DFT results

Compound, Symmetry, Case, Method, Remark, Result
amorphous In-Ga-Zn-O (In:Ga:Zn = 1:3:6), -, "Zn atom (neighbours O at 1.94, 1.97, 1.97 and 2.15 Å; nearest metal Ga at 2.73 Å; 2.83 Å from the defect) at an O vacancy (charge +1; the missing O was bonded to 1 In, 1 Ga and 2 Zn; nearest metals Zn at 1.8 Å, Zn at 1.9 Å, Ga at 2.3 Å, In at 2.5 Å and Zn at 2.8 Å)", LAK on r²SCAN geometries, not checked against measurements; a learned potential made the glass; the isotropic part lacks core polarization; this form is never the stable one in HSE06, Fermi contact term a_iso for ⁶⁷Zn -8.2 MHz; ⁶⁷Zn hyperfine coupling A_xx (smallest-magnitude principal value) -5.5 MHz; ⁶⁷Zn hyperfine tensor eigenvalue of second-largest magnitude -9.1 MHz; principal value of A(⁶⁷Zn) with the largest magnitude -10.0 MHz
Ge (Fd-3m) with Bi on 3.12% of the Ge sites (1.4×10²¹ cm⁻³), -, "periodic array of neutral dopants, at the undoped r2SCAN lattice, no spin-orbit coupling, conduction band edge taken at L", TASK on r²SCAN geometries, not checked against measurements, "M_rms·V_cell for dopant scattering of electrons (q = 1.11 Å⁻¹, states 0.03 eV from E_c) 59 eV Å³"
"F-adsorbed Si(100) (θ = 6.8 F/nm², clean starting surface: p(2×2), buckled dimers)", -, "removal of one surface atom as SiF(g), in-plane supercell area: 1.18 nm2", r²SCAN+rVV10, not checked against measurements; an upper bound, "energy cost of removal at the easiest site found, with any ligands abstracted from the surface 6.08 eV"
amorphous In-Ga-Zn-O (In:Ga:Zn = 3:1:1), -, "O atom (bonded to 4 In; 3.32 Å from the defect) at an O vacancy holding one H (charge -1; as H on metal; the missing O was bonded to 2 In and 2 Zn; nearest metals Ga at 1.6 Å, In at 1.6 Å, Zn at 2.1 Å, Ga at 3.2 Å and Zn at 3.4 Å)", r2SCAN, "not checked against measurements; a learned potential made the glass; it may ionize in a larger cell; metals trap two of the electrons, and in HSE06 such forms are almost never as stable as charge +1; without the cell's charged background, about 0.2 eV higher per unit of positive charge; with the core hole its sign may differ", "O 1s binding energy shift without final-state effects, relative to the O average in the defect-free film -0.02 eV; initial-state contribution to the O 1s binding energy shift, referenced to the same atom with no defect present -0.28 eV"
AuHf, P4/nmm, r2SCAN-relaxed structure, r2SCAN, -, a-axis ρ₀λ figure of merit in the constant-mean-free-path approximation 12.4 ×10⁻¹⁶ Ω m²; ρ₀λ product along c (constant mean free path approximation) 23.0 ×10⁻¹⁶ Ω m²; ρ_0λ from the directionally averaged conductivity in the constant-mean-free-path approximation 14.7 ×10⁻¹⁶ Ω m²
bare Mo(110), -, "reaction [C5H4N]* + Ru(tmm)(CO)3 → [C5H4N]Ru(tmm)(CO)2* + CO (Ru(tmm)(CO)3 = tricarbonyl(trimethylenemethane)ruthenium) at a full inhibitor layer of pyridine (bound by pyridine → C5H4N* + ½ H2; 4.6 per nm²), 1.54 nm² cell", rev-vdW-DF2//r²SCAN+rVV10, "not checked against measurements; from a constrained structure, not a true saddle", ΔE_TS (vs. separated reactants) 4.29 eV; activation energy from the adsorbed state 4.71 eV
polar orthorhombic (Pca21) ZrO2 with Si on 6.25% of the cation sites, -, "Zr30Si2O64 SQS (one configuration), (111) film, in-plane strain 0% biaxial, single domain, long axis labelled 1, polarization axis labelled 3 with its sense taken from the fluorite parent", r2SCAN, not checked against measurements; the polar phase is strongly distorted, "d33,f (clamped film, out-of-plane) -4.06 pm/V"
aqueous cleavage of the Si-H bond of Si(SiH3)(CH3)(OH)-H (a cluster model of silicon with carbon) by OH⁻, -, "microsolvated by 3 extra waters, 1 mol/L etchant, associative route, not the most favorable path found", LC-ωPBE-D3(BJ)/SMD//B3LYP-D4, this method missed its lab check, Gibbs energy of activation at 25 °C taken as the largest increase from the reactants or any preceding minimum 60.2 kJ mol⁻¹